Calculated properties

GGA-PBEsol run on Cs2SnBr3ClI2 (Fmm2, orthorhombic) finished: cell volume per atom = 37.3 Å^3/atom
vdW-DF-cx run on Ti3GeO8 (Pmmm, orthorhombic) finished: cell volume per atom = 10.3 Å^3/atom